Calculations on BaPtSeO6 (P312, trigonal) with PET-OMat-S (machine-learned potential) (remark: without LO-TO splitting) yield a highest phonon wavenumber at q = 0 (without LO–TO splitting) of 658 cm-1.